Calculated properties

compound & symmetry & functional & result \\
\hline
RhSc3Mn2Na4O10 & Cm, no. 8 & r²SCAN & largest atomic moment 3.32 μB; magnetisation 0.00 T; size of the spin polarisation at Fermi level 0.00 %; lead of parallel spins over the best other order -16 meV per magnetic atom \\
Y2V2Ge2C & I4/mmm & GGA-PBEsol & net magnetic moment 0.0 μB/atom \\
TiAl2MgO6 & Pna21, no. 33 & r2SCAN+rVV10 & density 3.76 g/cm³; energy above competing phases 14 meV/atom; cohesive energy 6.45 eV/atom \\
AlMn5Ti3 & C2/m, no. 12 & r²SCAN & net magnetic moment 0.3 μB/atom \\